At the optB88-vdW on rev-vdW-DF2 geometries level, an ordered monolayer of the alkyne C14H26 (R-C≡CH → RCC* + ½ H2, R = dodecyl) on pristine Ni(111) (3.85 molecules per nm², 1 per cell) (remark: not checked against measurements; noisy by about 0.05 eV) shows a work function of the uncoated surface of 5.39 eV.

At the RPBE//rev-vdW-DF2 level, the transfer of CH3N(CH3)CH2C(CH3)O from adsorbed Ni(CH3N(CH3)CH2C(CH3)O) onto the Al-terminated Ni2Al3(10-11) surface leaving Ni as an adatom (remark: this method puts whole depositions too far uphill) shows a reaction energy (each species adsorbed separately) of -0.24 eV.

According to PBEsol, the band of the Ru-F stretch of F bonded to Ru and W (mixed with the skeletal bend at W bonded to five F and O; 2 modes per cell) at the reacting site after the step WF6 → WF5* + F* on Ru(0001) with 0.25 ML of O in hcp hollows, (2×2) (1.0 nm² cell) (remark: such values missed their lab check in r2SCAN+rVV10; the product may have lower forms) has a harmonic wavenumber (intensity-weighted mean) of 318 cm-1.

At the RPBE//rev-vdW-DF2 level, CH2N on Si-precovered (14.4 Si/nm²) Ru/Si-terminated CsCl-type RuSi(110) (0.97 nm² cell) (remark: the same calculation in rev-vdW-DF2 missed its lab check on clean surfaces) shows a formation energy (against CH4(g), NH3(g) and H2(g)) of 1.46 eV and a change in adsorption energy from the clean surface (positive if weaker) of -0.50 eV.

According to r²SCAN+rVV10, perovskite-phase PbTiO3 ((110) film at +2% biaxial strain, space group P1, pseudocubic axes a ≤ b) (remark: not checked against measurements) has a lattice constant a of 3.857 Å, a lattice constant b of 4.139 Å, a lattice constant c of 4.066 Å, a volume per formula unit of 64.87 Å³, a mean bond angle at the anions that join octahedra of 164.8 degrees and a largest deviation of a cell angle from 90° of 1.9 degrees.

At the PBEsol on r²SCAN geometries level, one impact of a neutral 35 eV Ar atom on p(2×2)-reconstructed Si(100) (initially bare, buckled dimers) after an uptake of 10.2 Cl atoms nm⁻² (incident along the normal, on a line that passes 1.55 Å from Cl 0.7 Å below the top and 1.81 Å from Cl 1.9 Å below the top, slab at 0 K) (remark: not checked against measurements; a longer run might end differently; one trajectory, not a mean) shows a lasting energy change (of the relaxed slab and whatever left it, at rest, over the untouched slab and the free projectile) of 3.52 eV.

According to a mean-field microkinetic model on optB88-vdW//rev-vdW-DF2 (worse than guessing on published processes), three-step thermal ALD of Ir on Ir(111) with CpIr(η4-C4H6), NH3 and H2 dosed in that order (doses: 10 Pa for 2 s then 100 Pa for 10 s then 100 Pa for 10 s, with 5 s purges) (remark: this model missed its lab check; the model has no sink for the precursor's carbon, so any that stays limits growth; no growth of Ir, with solid C favoured; that may be false, as this functional puts deposition too far uphill) has a net Ir growth per cycle (300 °C) of 0.14 atoms/nm².

At the DD-r²SCAN level, a C–vacancy defect pair (C_O–V_O) in β-Ga2O3 [C2/m] (on the O site with 4 Ga neighbours at a mean 2.01 Å and the O site with 3 Ga neighbours at a mean 1.87 Å, net spin 0 μB at charge +2 and 1 μB at charge +1, in a metastable form at charge +1) (remark: one charge is never the lowest (negative U); one vibration describes it poorly; such values missed their lab check) shows a Huang Rhys factor (charge +2, from the geometry of charge +1) of 64, an effective phonon energy (charge +2, along the +2/+1 configuration coordinate) of 35 meV and an effective phonon energy (charge +1, along the +2/+1 configuration coordinate) of 22 meV.

At the PBEsol (partly with r²SCAN force constants) + T-matrix level, Sc on Al's site in wurtzite AlN [P63mc] (neutral) (remark: not checked against measurements) shows a lowest resonant phonon-scattering frequency (sharp or broad, from the scattering phase shifts) of 5.3 THz.

At the DD-PBE0 on HSE06 geometries level, a defect pair of a vanadium-for-Si substitution and the Si vacancy in 4H-SiC (4H polytype, charge -1, spin 1, on the hexagonal site of Si and the quasi-cubic site of Si, about Cs symmetry, nucleus: Si with 4 C at 1.83 to 1.91 Å, 3.68 Å from the atom with the most spin, mean of 2 alike) (remark: the isotropic part lacks core polarization) shows an isotropic ²⁹Si hyperfine coupling a of 11.7 MHz and an axial ²⁹Si hyperfine coupling b (A∥ = a + 2b) of -0.58 MHz.

At the r²SCAN level, a Co-for-Y substitution (Co_Y) in C-type Y2O3 (on the Y site with 6 O neighbours at a mean 2.28 Å, net spin 5 μB at charge +3 and 6 μB at charge +2) (remark: the same atoms are lower as another defect; may be a broken-symmetry spin state; the spin is unsure; one charge would lose its carrier to a band; the host also self-traps holes; such energies were too low in their lab check) shows a vertical photoionization energy (hole release from charge +3) of 0.42 eV.

According to optB88-vdW//rev-vdW-DF2, the decomposition of CH3CH2I* to C2H5* + I* over Mo(110) in the presence of coadsorbed cyclopentadienyl (Cp) at 2.3 nm⁻² (1.75 nm² cell) (remark: the same calculation in rev-vdW-DF2 missed its lab check on clean surfaces' barriers; any barrier to entering the layer is left out) has an energy of the transition state relative to the gas-phase reactant of -1.10 eV.

At the rev-vdW-DF2 on r²SCAN+rVV10 geometries level, the reaction Si-Si + HBr → Si-Br + H-Si of one molecule with one Si-Si bond in amorphous SiO_x network with stoichiometry x = 1.75 (represented by Si40O70) (at one 2.3 Å bond picked for a low product, with the attacked Si bonded to 3 O and 1 Si, and the leaving Si to 3 O and 1 Si at angles of 110°, 110° and 111° to the bond) (remark: not checked against measurements; the glass is a bond-switching model) shows an energy of the molecule beside the bond before it reacts (relative to the free gas and the empty glass) of 1.15 eV.

At the ωB97M-V/SMD//B3LYP-D4 level, the aqueous cleavage of the Ti-N bond of Ti(OOH)(OH)2-NHTi(OH)3 (a cluster model of titanium nitride in peroxide) by water (3 further explicit waters, in pure water, hydrolysis) (remark: this method missed its lab check; the metal has fewer neighbors than in many solids, so may react far more easily than its film; the metal may hold too few waters; ωB97M-V's barriers on metals are below measured ones; forms with a further bridge, which can be much lower, were left out) shows a Gibbs energy barrier at 25 °C (largest rise from the reactants or any minimum reached first) of 26.4 kJ/mol and a log10 of the Eyring rate per bond in s⁻¹ (25 °C, in pure water) of 8.2.

At the DD-r²SCAN level, an In–vacancy defect pair (In_Ga–V_Ga) in GaN (net spin 1 μB at charge -2 and 0 μB at charge -3) (remark: such barriers missed their lab check, and real ones can be far lower) shows a classical capture barrier from the configuration-coordinate curves (electron capture at charge -2) of 0.09 eV, a Marcus capture barrier (electron capture at charge -2) of 0.12 eV and a Marcus capture barrier (hole capture at charge -3) of 1.55 eV.

According to r²SCAN, a Pd-for-In substitution (Pd_In) in cubic In2O3 (on the In site with 6 O neighbours at a mean 2.18 Å, net spin 0 μB at charge +1 and 1 μB at charge 0) (remark: one charge would lose its carrier to a band; such values missed their lab check) has a relaxation energy (charge +1, from the geometry of charge 0) of 1.03 eV, a Huang Rhys factor (charge +1, from the geometry of charge 0) of 21, an effective phonon energy (charge +1, along the +1/0 configuration coordinate) of 45 meV and an effective phonon energy (charge 0, along the +1/0 configuration coordinate) of 37 meV.

At the PW6B95-D3(BJ)//ωB97X-D3(BJ) level, the gas-phase protolysis Cu(hfac)(vtms) + HI → Cu(vtms)I + Hhfac (Hhfac: hexafluoroacetylacetone (enol), hfac: hexafluoroacetylacetonate, vtms: vinyltrimethylsilane, SiC5H12) (remark: the same calculation in ωB97M-V missed its lab check on activation energies) shows an activation enthalpy at 298 K (from separated reactants, singlet path) of 2.9 kJ/mol.

At the rev-vdW-DF2 + harmonic transition-state theory level, inward diffusive transport of F at the mixed Co–Si termination of CoSi(100) (the most weakly bound atom of an adsorbed layer of 5.1 F atoms/nm² (4 per cell), with the others left on the surface, from its most stable site on the surface to that up to 2.15 Å deep) (remark: not checked against measurements; the saddle leads to a state with another adatom moved) shows a log10 of the rate constant in s⁻¹ (200 °C) of -36.1, a log10 of the rate constant in s⁻¹ (300 °C) of -27.7 and a log10 of the rate constant in s⁻¹ (400 °C) of -21.8.

According to PBEsol, the band of the O-H stretch of hydrogen-bonded OH bonded to three Al (the higher in wavenumber of 2 such; one mode per cell) at the reacting site after the step O-H* + HfCl4 → O-HfCl3* + HCl on hydroxylated α-Al2O3(1-102) surface with 4.1 terminal and 4.1 bridging OH groups per nm² (1.2 nm² cell) (remark: the product may have lower forms) has a mean length of the stretching bonds of 1.067 Å.

At the HSE06 level, S on O's site next to Zr on Hf's site in monoclinic HfO2 [P21/c] (charge +1, spin 1/2, on the O site with 3 Hf at a mean 2.08 Å, about C1 symmetry, nucleus: Hf with 6 O at 2.06 to 2.18 Å and 1 S at 2.44 Å, 2.44 Å from the atom with the most spin) (remark: this charge is never the stable one; the isotropic part lacks core polarization) shows a principal ¹⁷⁷Hf hyperfine value (smallest in size) of -12.8 MHz, a principal ¹⁷⁷Hf hyperfine value (middle in size) of -13.3 MHz and a principal ¹⁷⁷Hf hyperfine value (largest in size) of -15.2 MHz.

According to r²SCAN, a Hf atom (bonded to 1 H at 2.00 Å and 6 O at 2.06 to 2.48 Å; bonded to the added H; 2.7 Å into the orthorhombic Hf0.5Zr0.5O2 from the electrode's outer plane that the polarization points away from) at interstitial H (1.8 Å into the orthorhombic Hf0.5Zr0.5O2 from the electrode's outer plane that the polarization points away from) in a stack of o-Hf0.5Zr0.5O2 layer with a TiN(111) electrode on each side (remark: one small model of the interface; the stack's own moments are left out) has a Bader charge of Hf (ground state) of 2.29 e and a gain of electrons on the atom with a core hole (in the bands within about 1 eV of the Fermi level) of 0.52.

According to r²SCAN+rVV10 on rescaled rev-vdW-DF2 geometries, substitutional H at a site 1.9 Å below the Pd(100) surface (H sits at the side of the vacancy, whose formation is included) (remark: the same calculation in rev-vdW-DF2 missed its lab check on pure metals) has a substitution energy (H taken from gaseous ½ H2, Pd returned to solid Pd) of 0.50 eV and a segregation energy (from the like site 3.9 Å deep, negative if this site is favored) of -0.38 eV.

At the optB88-vdW on rev-vdW-DF2 geometries level, an ordered monolayer of the amine C4H11N (R-NH2 → RNH2*, R = butyl) on pristine (10-10) surface of wurtzite ZnO (4.47 molecules per nm², 3 per cell) (remark: this kind of calculation missed its lab check; such changes were mostly too negative) shows a change in work function on coating (the step in the vacuum level, with no band bending) of -2.60 eV.

According to HSE06, a C–K defect pair (C_O–K_i) in alpha-quartz SiO2 [P3_221] (charge 0, spin 1/2, about C1 symmetry) has a net spin on all the C atoms of 0.82 electrons, a net spin on all the K atoms of 0.00 electrons, a net spin on all the O atoms of 0.13 electrons and a net spin on all the Si atoms of 0.05 electrons.

At the rev-vdW-DF2 level, SiHI2 on NbSi2(10-12) with Si termination and an I precoverage of 5.2 per nm² (1.53 nm² cell) (remark: this method missed its lab check on clean surfaces; the surface itself rearranges) shows a formation energy (against HI(g), SiH4(g) and H2(g)) of -1.97 eV.

At the ωB97M-V without VV10//ωB97X-D3(BJ) level, gaseous Nb(CF3)Cl4 (name: tetrachloro(trifluoromethyl)niobium) shows a dipole moment of 1.79 D.

At the r²SCAN level, an H atom (neighbours Ga at 1.62 Å (which has 3 O), Zn at 1.73 Å (3 O); nearest O at 2.72 and 2.72 Å) at an O vacancy with one H 2.1 Å away (charge +1; as H on metal; the missing O was bonded to 3 Ga; the metals nearest to the vacant site are Ga at 1.9 Å, Ga at 2.2 Å, Ga at 2.4 Å, Zn at 2.6 Å and Zn at 2.7 Å) in amorphous Ga-Zn oxide (Ga:Zn = 1:2) (remark: such values missed their lab check, which had only other elements; a learned potential made the glass) shows a quadrupole coupling C_Q of ²H of 0.066 MHz and a field-gradient asymmetry η of 0.48.

At the r²SCAN on r²SCAN+rVV10 geometries level, an O atom (bonded to O, and to Ga and In of the surface) of intact adsorbed O2 on bare In0.5Ga0.5As(110) (coverage 0.69 per nm²) (remark: the alloy is an ordered stand-in; a bond of the surface opens) shows a Bader charge of O (ground state) of -0.72 e.

According to r²SCAN, an O atom (bonded to 2 Ga and 2 Zn; 3.38 Å from the defect) at an O vacancy (charge +2; the missing O was bonded to 2 Ga and 1 Zn; nearest metals Ga at 1.6 Å, Ga at 2.0 Å, Zn at 2.4 Å, Ga at 3.3 Å and Zn at 3.3 Å) in In-Ga-Zn oxide (amorphous, 1:3:6 metal atomic ratio) (remark: such values missed their lab check; a learned potential made the glass; includes a lasting rearrangement of the glass) has a quadrupole coupling C_Q of ¹⁷O of 1.63 MHz and a field-gradient asymmetry η of 0.87.

According to optB88-vdW//rev-vdW-DF2, I elimination from SiIOC(CH3)(CHC(CH3)(O))* on Sc/Si-terminated ScSi(010), lattice axes ordered c < a < b, yielding SiOC(CH3)(CHC(CH3)(O))* + I* (remark: not checked against measurements) has a reaction energy (each species adsorbed separately) of -0.91 eV.

At the HSE06 on r²SCAN+rVV10 geometries level, Si-substituted 2H-WSe2 (P63/mmc, 2.08% of Se replaced, N_Si = 6.7×10²⁰ cm⁻³) (bulk layered crystal, periodic array of neutral dopants, at the undoped r2SCAN+rVV10 lattice, no spin-orbit coupling) (remark: not checked against measurements; one dopant per cell can't show mixed charge states) shows a number of free carriers per dopant in the host's bands of 0.00.

At the r²SCAN level, a Zn atom (bonded to 4 O; 3.14 Å from the defect) at an O vacancy with one H 2.5 Å away (charge -1; as H on metal; the missing O was bonded to 2 In and 2 Zn; the metals nearest to the vacant site are In at 1.7 Å, Zn at 1.8 Å, In at 2.1 Å, Zn at 2.3 Å and Ga at 3.4 Å) in InGaZnO4 in a low-density amorphous state at 5.24 g/cm³ (remark: not checked against measurements; a learned potential made the glass; it may ionize in a larger cell; metals trap two of the electrons, and in HSE06 such forms are almost never as stable as charge +1; without the cell's charged background, about 0.2 eV higher per unit of positive charge; with the core hole its sign may differ) shows an initial-state Zn 1s binding-energy shift (relative to its element's mean in the defect-free film) of -0.27 eV and an initial-state Zn 1s binding-energy shift (relative to the same atom without the defect) of -0.20 eV.